First-principles data

TaPd9Ga2 (I4/mmm) (I4/mmm order with 67% unlike pairs) was studied in HSE06 hybrid DFT (remark: doubtful: it includes the strain energy of another functional's geometry), where its energy relative to the ordered P4/mmm structure equals 21.32 meV per atom. Within HSE06 hybrid DFT, tetragonal WRu8 (I4/mmm, No. 139) is found to have a DOS within ~0.2 eV of EF of 0.829 states/eV per atom. Within MACE-MPA-0 (machine-learned potential), tetragonal NiCu4 (P42/m, No. 84) (under an applied pressure of 8 GPa) is found to have an average volume per atom of 11.2 Å³ per atom. Within PET-OMat-S (machine-learned potential), rhombohedral In2Ga3Al2N7 (R3m, No. 160) is found to have a formation energy per atom of -0.54 eV/atom.